Simulation summary

Sn2Ir2Al (P-3m1) | vdW-DF2 (remark: doubtful: it relaxed to a cell whose proportions differ from the given one's by over 8%) | heat of formation -0.21 eV/atom
Al3NiLa4 (Pmm2) | WC (remark: doubtful: it includes the strain energy of another functional's geometry) | heat of formation -0.27 eV/atom
BeSr3N2O (P4/mmm) | DFT-HSE06 | heat of formation -1.36 eV/atom
ordered ScNi4Al0.5In0.5 (Immm) | WC (remark: doubtful: it includes the strain energy of another functional's geometry) | heat of formation -0.35 eV/atom
ordered Cs0.5Rb0.5Te0.5Se0.5 (P3m1) | PET-OMAD-S (machine-learned potential) | heat of formation -0.88 eV/atom
ordered Nb0.5Ta0.5Al (Cmmm) | DFT-HSE06 | heat of formation -0.33 eV/atom
Ba2AgO2F (R-3m) | PBEsol+D3 | heat of formation -2.46 eV/atom
CuRb2Sc3O6 (C2/m) | DFT-r2SCAN | heat of formation -2.71 eV/atom
ordered Mg0.25Cd0.75O (P-43m) | DFT-PBEsol | heat of formation -1.43 eV/atom
ZnK3F6 (P-1) | vdW-DF-C09 | heat of formation -2.63 eV/atom
ordered Na0.5Li0.5SrCl3 (R3) | DFT-r2SCAN | heat of formation -2.50 eV/atom
Ir3V (Pm-3m) | DFT-HSE06 (remark: doubtful: it includes the strain energy of another functional's geometry) | heat of formation -0.59 eV/atom
Al3PdCo2 (P4/mmm) | mBEEF | heat of formation -0.79 eV/atom
Ca2Li3Ga (Cm) | optB88-vdW (remark: doubtful: it includes the strain energy of another functional's geometry) | heat of formation -0.17 eV/atom
KGaH2 (Cmcm) | DFT-PBEsol | heat of formation -0.24 eV/atom
NaAg3HfS4 (P-43m) | DFT-r2SCAN | heat of formation -0.90 eV/atom
Rh2AlAu3S6 (C2/m) | DFT-r2SCAN | heat of formation -0.67 eV/atom
MgZn3Si4As8 (P1) | DFT-r2SCAN | heat of formation -0.30 eV/atom
PdPtTiMg (F-43m) | DFT-HSE06 | heat of formation -0.87 eV/atom
ZnSc2La (P4mm) | rev-vdW-DF2 (remark: doubtful: it includes the strain energy of another functional's geometry) | heat of formation -0.11 eV/atom
Ca2SrTe2Se (C2/m) | DFT-r2SCAN | heat of formation -2.06 eV/atom
ordered Hf0.75Ti0.25Zn (Im-3m) | vdW-DF2 (remark: doubtful: it includes the strain energy of another functional's geometry) | heat of formation -0.22 eV/atom
CuCo2VTa2 (C2/m) | DFT-PBEsol | heat of formation -0.16 eV/atom
ordered Hf0.5Zr0.5O2 (I-4m2) | DFT-r2SCAN | heat of formation -3.73 eV/atom